First-principles data

When a potassium atom occupying a strontium lattice site in SrAuP (#198) (1 in 8) is calculated with PET-OMat-S+D3(BJ) (machine-learned potential), the substitution energy is 1.36 eV. When Mo substituting for Nb in NbAs2 (C2/m) (1 in 16) is calculated with r²SCAN+rVV10 (remark: doubtful), the substitution energy is 1.11 eV. We ran DFT (r2SCAN) on a lanthanum atom occupying an yttrium lattice site in Mg₂YPd₃ (#123) (1 in 4) and found that its substitution energy is 0.63 eV. We ran PET-OMat-S (machine-learned potential) on an indium atom occupying a silicon lattice site in Zn₂SnSiP₄ (#82) (1 in 5) and found that its substitution energy is 0.70 eV. We ran DFT (r2SCAN) on an arsenic atom occupying a germanium lattice site in CuAl2-type FeGe₂ (1 in 16) and found that its substitution energy is 0.00 eV. We ran r²SCAN+rVV10 on a zirconium atom occupying a titanium lattice site in Fe₂TiO₅ (#15) (1 in 4) and found that its substitution energy is -0.67 eV. When a silicon atom occupying a gallium lattice site in MgZrGa₂ (#123) (1 in 16) is calculated with r²SCAN+SOC, the substitution energy is 0.51 eV. We ran PET-OMAD-S (machine-learned potential) on a copper atom occupying a zinc lattice site (site 2 of 3) in Ca₂Pt₃PdZn₄ (#21) (1 in 12) and found that its substitution energy is 0.67 eV. When N substituting for O (2-fold site) in BaO8Cl2 (Fddd) (1 in 32) is calculated with DFT (PBEsol), the substitution energy is 4.58 eV. We ran BEEF-vdW on In substituting for Ag in AgCu7 (Cmmm) (1 in 4) (remark: doubtful: it includes the strain energy of another functional's geometry) and found that its substitution energy is -0.12 eV. We ran hybrid DFT (HSE06) on a bismuth atom occupying a silicon lattice site in La₄Si₂Sb (#122) (1 in 8) and found that its substitution energy is -0.81 eV. We ran PBEsol+D3(BJ) on a bromine atom occupying a selenium lattice site (site 4 of 4) in AlSe (#186) (1 in 24) (remark: doubtful: it includes the strain energy of another functional's geometry) and found that its substitution energy is 0.65 eV. When a zirconium atom occupying a scandium lattice site (8-fold site) in Sc₃PtNi₂ (#123) (1 in 12) is calculated with DFT (r2SCAN) (remark: doubtful), the substitution energy is 0.18 eV. When a bismuth atom occupying a magnesium lattice site in MgV₂O₄ (#141) (1 in 4) is calculated with DFT (r2SCAN) (remark: not the ground state), the substitution energy is 5.46 eV. When Mg substituting for Cu in SrLaCuTe3 (Cmcm) (1 in 6) is calculated with DFT (PBEsol), the substitution energy is -0.44 eV. We ran DFT (r2SCAN) on a nickel atom occupying a cobalt lattice site (16-fold site) in ZrCo₅ (#216) (1 in 20) and found that its substitution energy is -0.06 eV.